Simulation summary

According to DFT (r2SCAN), a (011)-oriented surface of α-PbO2-type GeO2 has a surface energy per unit area of 1.4 J/m2.

At the DFT (r2SCAN) level, a (102)-oriented surface of BeGe5Ni14 (space group P4/nmm, tetragonal) (no spin) shows a surface energy per unit area of 1.8 J/m2.

According to DFT (r2SCAN), the (0001) surface of TlGe2PTe4 (space group R3m) (remark: may be polar) has a surface energy per unit area of 0.2 J/m2.

According to DFT (r2SCAN), a (210)-oriented surface of KO12Sr3Ta2Ti2 (space group P-4m2, tetragonal) has a surface energy per unit area of 1.4 J/m2.

At the r2SCAN+rVV10 level, a (100)-oriented surface of Cu3In6SiTe13Tl (space group P1, triclinic) shows a surface energy per unit area of 0.5 J/m2.

According to DFT (r2SCAN), the (100) surface of BaSrTiSnO6 (space group F-43m) has a surface energy per unit area of 1.2 J/m2.

According to r2SCAN+rVV10, the (20-1) surface of GeAs2Te4 (space group C2/m) has a surface energy per unit area of 0.3 J/m2.

According to DFT (r2SCAN), a (100)-oriented surface of GeLiMgN5Si2 (space group P21, monoclinic) has a surface energy per unit area of 1.5 J/m2.

According to DFT (r2SCAN), a (100)-oriented surface of MgO6W2 (space group P42/mnm, tetragonal) has a surface energy per unit area of 1.0 J/m2.

According to DFT (r2SCAN), a (100)-oriented surface of Hf4N4Sc (space group I4/m, tetragonal) has a surface energy per unit area of 2.0 J/m2.

According to DFT (r2SCAN), a (10-10)-oriented surface of Be14CoLiPd2 (space group P3m1, trigonal) (no spin) has a surface energy per unit area of 2.4 J/m2.

According to DFT (r2SCAN), a (100)-oriented surface of IrRh3Sc4 (space group P4/mmm, tetragonal) has a surface energy per unit area of 1.9 J/m2.

According to r2SCAN+rVV10, a (101)-oriented surface of KLiPSbZn (space group P4/nmm, tetragonal) has a surface energy per unit area of 0.5 J/m2.

According to DFT (r2SCAN), a (110)-oriented surface of AlCsO4Ti (space group F-43m, cubic) has a surface energy per unit area of 0.9 J/m2.

According to DFT (r2SCAN), a (103)-oriented surface of AlRu4Si3 (space group P4/mmm, tetragonal) has a surface energy per unit area of 2.2 J/m2.

At the DFT (r2SCAN) level, a (100)-oriented surface of C3NTa4 (space group Pm-3m, cubic) shows a surface energy per unit area of 1.6 J/m2.

According to DFT (r2SCAN), a (211)-oriented surface of AgMgP (space group F-43m, cubic) has a surface energy per unit area of 0.9 J/m2.

At the DFT (r2SCAN) level, a (010)-oriented surface of IrNbO6Rb (space group P2, monoclinic) (remark: may be polar) shows a surface energy per unit area of 0.7 J/m2.

According to r2SCAN+rVV10, a (20-1)-oriented surface of thortveitite-type Ge2O7Sc2 has a surface energy per unit area of 1.3 J/m2.

According to DFT (r2SCAN), the (01-12) surface of K2GeH3 (space group P3m1) has a surface energy per unit area of 0.1 J/m2.

At the r2SCAN+rVV10 level, a (11-1)-oriented surface of P7Rb2Tl (space group P1, triclinic) (remark: perhaps lowered by a distortion) shows a surface energy per unit area of 0.3 J/m2.

According to DFT (r2SCAN), a (11-20)-oriented surface of BNi6Si2 (space group P-62m, hexagonal) (no spin) has a surface energy per unit area of 2.4 J/m2.

At the DFT (r2SCAN) level, a (041)-oriented surface of Co3Mn (space group Cmmm, orthorhombic) shows a surface energy per unit area of 2.4 J/m2.

At the DFT (r2SCAN) level, the (110) surface of Ag5InSn (space group C2/c) shows a surface energy per unit area of 0.8 J/m2.